When Ta in place of Hf paired with N in place of O at the 180° domain wall on (010) in polar orthorhombic (Pca21) HfO2 (with the tetragonal pattern reversed and the polar layers in register, which is locally Pbca, charge 0, defect at (0, 0, 0) and (0.25, -0.25, 0.25) of the non-polar parent's cell, 3-fold O site, one defect per 53 Å² of wall) is calculated with r²SCAN+rVV10, the d_min(Ta) at the lowest-energy domain-wall site is 1.90 angstrom, the Bader atomic charge of Ta in the minimum-energy configuration at the domain wall is 2.90 e, the d_min(N) at the lowest-energy domain-wall site is 1.90 angstrom, the Bader atomic charge of N in the minimum-energy configuration at the domain wall is -1.60 e, the minimum Ta bond length in the lower-energy domain is 1.91 angstrom and the Bader charge on Ta in the energetically favoured domain is 2.92 e.